## Hf2Zr2Al3 [Cmmm], neutral Al vacancy, 28-atom cell, from the pure elements
HSE06 hybrid DFT results
remark: doubtful: it includes the strain energy of another functional's geometry
formation energy E_f: 3.18 eV

## Na2TlNbO4 [I-42m], neutral Ne interstitial, 32-atom cell
TM results
strong-absorption edge at α = 10 × 10⁴ cm⁻¹: 3.572 eV
reflectivity at 589 nm: 13.85 %
index of refraction n for 589 nm light: 2.185
extinction coefficient κ (λ = 589 nm): 0.000
index of refraction n for 193 nm light: 2.143
extinction coefficient κ (λ = 193 nm): 1.208

## V2AlN (11-20) surface [P6_3/mmc], 4.3 Å film
r²SCAN+D3(BJ) results
mean density of states in a window of roughly ±0.2 eV centred on E_F: 0.475 states/eV per atom

## La5YC3Se3 [Cm]
vdW-DF3-opt1 results
remark: doubtful: the cell and its end members may not have kept one structure
enthalpy of mixing ΔH_mix from the R-3m end members Y2CSe and La2CSe: 14.54 meV/atom

## Sr2In2O5 (1 0 0) surface [C2/m], 14.4 Å film
HSE06 hybrid DFT results
electron affinity: 2.01 eV

## CuAgIn2Sn2Se8 [Imm2]
r2SCAN meta-GGA results
enthalpy of mixing ΔH_mix from the Imma end members CuInSnSe4 and AgInSnSe4: 6.739 meV/atom

## HgZnS2 (1 0 0) surface [Pmn2_1], 9.8 Å film
r2SCAN meta-GGA results
electron affinity: 4.44 eV

## Ir3S8 [R-3], selenium on the sulfur site (4-fold site), 1 in 24
r²SCAN+SOC results
mean density of states in a window of roughly ±0.4 eV centred on E_F: 0.243 states/eV per atom

## Rh5Pt2 [I4/mmm]
BLYP results
remark: doubtful: it includes the strain energy of another functional's geometry
formation enthalpy: 0.06 eV per atom

## BeAg2SiTe2Se2 [C2]
LAK results
average volume per atom: 26.6 Å3/atom

## LaPt4Ni [P-31m], neutral La vacancy (next to 18 Pt), 36-atom cell, from the pure elements
HSE06 hybrid DFT results
remark: doubtful: it includes the strain energy of another functional's geometry
formation energy E_f: 6.47 eV

## Y5InSe4 [I4/m], (100) surface, 9.2 Å film
DFT (PBEsol) results
γ_surf: 0.87 J/m2

## SnAu2F8, mercury on the gold site in a sheet, 1 in 6
HSE06 hybrid DFT results
electron affinity: 7.53 eV

## ScPd2Ag [P4/mmm]
r2SCAN meta-GGA results
cell parameter a: 4.138 Å
unit-cell edge length c: 3.795 Å

## CdCo2F6 (10-10) surface [P-31m], 17.9 Å film
HSE06 hybrid DFT results
remark: doubtful: the cells may be in different spin or electronic states, so their differences needn't come from the stated change
ionization potential: 6.73 eV

## YScInN3 (0 1 0) surface [Pmmn], 9.4 Å film
SCAN+rVV10 results
remark: doubtful: it includes the strain energy of another functional's geometry
γ_surf: 1.19 J/m2

## Pt10PbGeP2 [I4/mmm]
DFT (PBEsol) results
remark: doubtful: the cell and its end members may not have kept one structure
enthalpy of mixing ΔH_mix from the P4/mmm end members Pt5PbP and Pt5GeP: 11.65 meV/atom

## Ta3Mo2Fe [P4/mmm], (110) surface, 6.7 Å film
r2SCAN meta-GGA results
remark: doubtful
γ_surf: 2.86 J/m2

## Mg2LaInSi (1 0 0) surface [I4mm], 6.6 Å film
PET-OMAD-S (machine-learned potential) results
γ_surf: 0.92 J/m2

## Sr3Cd2P4 [C2/m]
r²SCAN+D3(BJ)-ATM results
formation enthalpy: -0.98 eV per atom

## Bi2SbGaTe6 [Pm]
HSE06 hybrid DFT results
remark: doubtful
computed electronic band gap: 0.25 eV

## NbAsSe5, molybdenum on the niobium site in a sheet, 1 in 4
DFT (PBEsol) results
mean density of states in a window of roughly ±0.4 eV centred on E_F: 0.297 states/eV per atom

## CsCuBr3 (1 0 0) surface [I4/mmm], 14.6 Å film
DFT-LDA results
electron affinity: 5.93 eV

## Nb2WTiO8 (1 0 0) surface [Cmmm], 10.2 Å film
r2SCAN meta-GGA results
work function: 3.97 eV

## La10Co2InSn [I4/mmm]
DFT (PBEsol) results
average volume per atom: 28.0 Å3/atom

## Sr5N2S2 [C2/m]
HISS results
computed electronic band gap: 2.04 eV

## Ba6S5Te [C2/m], P substituting for Te, 1 in 4
DFT (PBEsol) results
remark: doubtful
computed max. energy gap near E_F: 1.262 eV

## WPd6Zn [P4/mmm], neutral palladium on the zinc site, 32-atom cell, from the pure elements
BLYP results
remark: doubtful: it includes the strain energy of another functional's geometry
formation energy E_f: 1.39 eV

## ScZn3AlO6 [R3m], neutral O vacancy (site 2 of 6), 33-atom cell
HSE06 hybrid DFT results
computed max. energy gap near E_F: 3.701 eV
computed occupied-unoccupied gap: 3.701 eV

## W2TiMoS8 [P3m1], vanadium on the molybdenum site, 1 in 4
HSE06+D3(BJ) results
remark: doubtful: it includes the strain energy of another functional's geometry
ΔE_sub: 0.17 eV

## LiLa2ReO6 (0 1 0) surface [P2_1/c], 5.7 Å film
r²SCAN+rVV10 results
ionization potential: 4.94 eV

## Sc5Ge3 [P6_3/mcm], sodium on the scandium site (15-fold site), 1 in 20
r²SCAN+D3(BJ) results
mean density of states in a window of roughly ±0.4 eV centred on E_F: 0.564 states/eV per atom